Computed values

When a 2D form of rhombohedral neptunyl fluoride (NpO2F2) (R-3m) (1 layer) is calculated with rev-vdW-DF2, the cleavage energy is 0.15 J/m². When Hf_K in C14 Laves phase KAg2 (1 in 12) is calculated with r²SCAN+D3(BJ)-ATM+SOC (remark: doubtful: it includes the strain energy of another functional's geometry), the substitution energy is 2.02 eV. When neutral Va_Sn (13-fold site) in orthorhombic AgSn5 (Fmmm) (24-atom cell, Ag-rich) is calculated with optB86b-vdW (remark: doubtful: it includes the strain energy of another functional's geometry), the defect formation energy is 0.57 eV. We ran DFT-r2SCAN on Co11Si5 (Pm-3m) (remark: doubtful) and found that its energy of formation is -0.30 eV per atom. When Ta substituting for Zr (site 3 of 3) in HfZr5In6 (Immm) (1 in 15) is calculated with DFT-r2SCAN, the density of states within about 0.4 eV of the Fermi level is 0.578 states/eV per atom. We ran DFT (LDA) on scheelite-type scandium vanadate (001) (10.5 Å film) and found that its electron affinity is 5.63 eV. We ran DFT-r2SCAN on the (100) surface of CoCu5Al (I4mm) (6.5 Å film) and found that its surface energy is 1.73 J/m². When Ruddlesden-Popper strontium orthostannate (I4/mmm) is calculated with DFT-PBEsol, the volume is 14.8 Å³ per atom.